First-principles data

## vacuum-separated HfO2 (100) slab containing 6 cation planes and constructed from the non-centrosymmetric orthorhombic structure (space group Pca2_1), Ca-doped in the second cation plane, 1 Hf replaced and 1 O removed per 1×2 cell of 51 Å², no adsorbates, polar axis c
r2SCAN on r2SCAN+rVV10 geometries results
remark: not checked against measurements; includes a move of the O vacancy to the surface
energy of solution per Ca ion, rock-salt CaO taken up, monoclinic HfO2 given off: 0.641 eV per Ca
E_vac offset change vs. undoped film (dopant-side face − far face): -0.16 eV